| formula | space group | system | theory | remark | result |
|---|---|---|---|---|---|
| triclinic HZO | P-1 | chromium on the zirconium site (CrZr), an ordered alloy, with the pure elements as reservoirs | HSE06 | a hybrid suits this metal reservoir poorly; not checked against measurements | formation energy in the -2 charge state with the Fermi level at the valence band maximum 12.35 eV |
| HfSiO4 | I41/amd | interstitial H, in the growth that favours it most, with chemical potentials relative to the elements of -0.71 eV for H | r²SCAN with HSE06 band edges | a lower state may be missing; not checked against measurements | formation energy in the +1 charge state with the Fermi level at the valence band maximum -1.87 eV; formation energy in the -1 charge state with the Fermi level at the valence band maximum 7.36 eV; E_form (EF at midgap) 1.75 eV |
| cubic cadmium sulphide | F-43m | interstitial titanium atom (Ti_i), in the growth that favours it most, with chemical potentials relative to the elements of -1.74 eV for Ti | r²SCAN with HSE06 band edges | a lower state may be missing; an unsure finite-size correction; not checked against measurements | formation energy in the +4 charge state with the Fermi level at the valence band maximum -2.41 eV; formation energy in the +3 charge state with the Fermi level at the valence band maximum -1.85 eV; E_form (EF at midgap) 1.31 eV |
| gallium antimonide | - | interstitial copper atom (Cu_i), in the growth that favours it most, with chemical potentials relative to the elements of -0.02 eV for Cu | r²SCAN+rVV10 with HSE06 band edges | an unsure finite-size correction; a lower state may be missing; not checked against measurements | formation energy in the +1 charge state with the Fermi level at the valence band maximum 1.06 eV; E_form (EF at midgap) 1.50 eV |